Calculated properties

Calculations on a (010)-oriented monoclinic Cd3HgS3Se surface (space group #8) (10.4-Å-thick slab) with HSE06 yield a surface energy of 0.29 J/m². With PBEsol, we obtain for a thin (110)-oriented layer of PtAu3 (film thickness ~8 Å, {100}-oriented with respect to the parent cubic axes, Fe in place of the outermost Au) a mean distance to the nearest neighbour of 2.603 Å, a height between the outermost atoms of 5.744 Å and a distance from a replaced site to the nearest atom of the rest of the film of 2.532 Å.